First-principles data

AuPd4W (Pmmm) | r2SCAN meta-GGA | lattice parameter along the a axis: 2.795 Å | lattice constant b: 3.971 Å | c-axis length: 8.267 Å
HfO8RuTi2 (Pmmm), substitutional Zr on the Ti site (site 2 of 2), sublattice concentration 1/6 | r2SCAN meta-GGA (remark: not the ground state) | lattice parameter along the a axis: 3.094 Å | lattice constant b: 6.597 Å | c-axis length: 6.619 Å | ⟨dNN⟩ (dopant site, 6-fold coordination): 2.085 Å | ΔV_atom/V_atom: 1.774 %
BaBiCuSe3 (P2_1/m) | HSE06 hybrid DFT | lattice parameter along the a axis: 8.970 Å | lattice constant b: 4.218 Å | c-axis length: 9.235 Å | volumetric mass density: 6.340 g cm⁻³ | avg. NN distance rNN: 2.778 Å | cell angle beta (conventional cell): 104.1 deg
VRh (P4/mmm), Ge substituting for Rh, 1 in 16 | r2SCAN meta-GGA | lattice parameter along the a axis: 2.695 Å | c-axis length: 3.690 Å | ⟨dNN⟩ (dopant site, 12-fold coordination): 2.698 Å | ΔV_atom/V_atom: 0.045 %
Al3FeSi2Ti3 (P31m), substitutional As on the Si site, sublattice concentration 1/6 | r2SCAN meta-GGA | lattice parameter along the a axis: 6.413 Å | c-axis length: 3.717 Å | ⟨dNN⟩ (dopant site, 9-fold coordination): 2.671 Å | ΔV_atom/V_atom: 0.480 %
Ag12AlSn3 (P4/mmm), substitutional Au on the Ag site (site 1 of 5), doped with 8.33% gold | r2SCAN meta-GGA (remark: doubtful: the k-mesh, or the interpolation on it, may be too coarse) | lattice parameter along the a axis: 4.159 Å | c-axis length: 16.90 Å
Mo3Si4Ti2 (P2_1/c) | r2SCAN meta-GGA | lattice parameter along the a axis: 6.560 Å | lattice constant b: 6.632 Å | c-axis length: 6.420 Å
AsRh2SiSr (I4mm) | r2SCAN meta-GGA | lattice parameter along the a axis: 4.137 Å | c-axis length: 10.79 Å | volumetric mass density: 7.134 g cm⁻³ | avg. NN distance rNN: 2.559 Å | separation of the closest pair of atoms: 2.360 Å